Simulation summary

* monoclinic niobium ruthenium telluride (Nb<sub>2</sub>RuTe<sub>4</sub>) [C2/m]: r²SCAN+SOC DOS near E<sub>F</sub> (about ±0.2 eV) 0.413 states/eV per atom
* orthorhombic Co-Ga compound CoGa<sub>2</sub> (010) [Fddd], 6.5-Å-thick slab: PBEsol DOS near E<sub>F</sub> (about ±0.2 eV) 0.810 states/eV per atom
* Zr2RuZn [P4/mmm], (110) surface, 6.9 Å film: r²SCAN+D3(BJ)-ATM DOS near E<sub>F</sub> (about ±0.2 eV) 0.696 states/eV per atom
* CaZn [Pm-3m], (110) surface, 10.2 Å film: HSE06 DOS near E<sub>F</sub> (about ±0.2 eV) 0.689 states/eV per atom
* rhombohedral chromium rhodium nitride (Cr<sub>2</sub>RhN) [R3m], (11-20) facet, 4.0-Å-thick slab: r²SCAN+rVV10 DOS near E<sub>F</sub> (about ±0.2 eV) 1.259 states/eV per atom
* NiCuAl4 [P-3m1]: r²SCAN DOS near E<sub>F</sub> (about ±0.2 eV) 0.329 states/eV per atom
* RhSn2 [I4/mcm], (101) surface, 10.6 Å film: BEEF-vdW DOS near E<sub>F</sub> (about ±0.2 eV) 0.584 states/eV per atom
* cubic nickel indium carbide (Ni<sub>6</sub>In<sub>2</sub>C) [Fm-3m]: r²SCAN+rVV10 DOS near E<sub>F</sub> (about ±0.2 eV) 0.632 states/eV per atom
* tetragonal zirconium titanium germanide (Zr<sub>2</sub>TiGe<sub>2</sub>) [P4/mbm], (101) facet, 11.6-Å-thick slab: HSE06 DOS near E<sub>F</sub> (about ±0.2 eV) 0.619 states/eV per atom
* tetragonal Mn-Zn-Ga compound Mn<sub>5</sub>ZnGa<sub>2</sub> (100) [I4/mmm], 7.5-Å-thick slab: PBEsol (remark: doubtful: the cells may be in different spin or electronic states, so their differences needn't come from the stated change) DOS near E<sub>F</sub> (about ±0.2 eV) 0.827 states/eV per atom, spin polarization ratio near the Fermi energy -19.35 %
* rhombohedral Ba-Pt-Ga compound Ba<sub>2</sub>PtGa (11-20) [R3m], 4.5-Å-thick slab: HISS DOS near E<sub>F</sub> (about ±0.2 eV) 0.572 states/eV per atom
* hexagonal Ir-Zn-In compound IrZnIn<sub>2</sub> [P6<sub>3</sub>/mmc]: optB88-vdW DOS near E<sub>F</sub> (about ±0.2 eV) 0.229 states/eV per atom
* tetragonal Zr-Ti-Ga compound Zr<sub>2</sub>TiGa<sub>2</sub> (100) [P4/mbm], 10.5-Å-thick slab: PBEsol DOS near E<sub>F</sub> (about ±0.2 eV) 1.120 states/eV per atom, spin polarization ratio near the Fermi energy 7.14 %, maximum site-projected spin moment 0.853 μB
* MgGa2 [I4/mmm], (110) surface, 8.6 Å film: PBEsol+D3(BJ) DOS near E<sub>F</sub> (about ±0.2 eV) 0.395 states/eV per atom
* SrCo2Ga2, (100) film, about 10 Å thick: LDA DOS near E<sub>F</sub> (about ±0.2 eV) 0.759 states/eV per atom, spin polarization ratio near the Fermi energy -30.87 %, maximum site-projected spin moment 0.964 μB
* cubic PdSbF<sub>6</sub> (001) [Fm-3m], 8.3-Å-thick slab: WC (remark: doubtful: this method may have relaxed the cell to another structure than the given one) DOS near E<sub>F</sub> (about ±0.2 eV) 0.518 states/eV per atom